At the r2SCAN level, the (C_Si + Mg_Si) complex in 4H-SiC (P63mc) (on the hexagonal site of Si and the quasi-cubic site of Si, net spin 2 μB at charge 0 and 1 μB at charge -1, in a metastable form at charge -1) (remark: the spin is unsure) shows a ΔQ (0/-1) of 0.58 amu^½ Å and a maximum ionic displacement between the 0 and -1 charge states of 0.05 Å.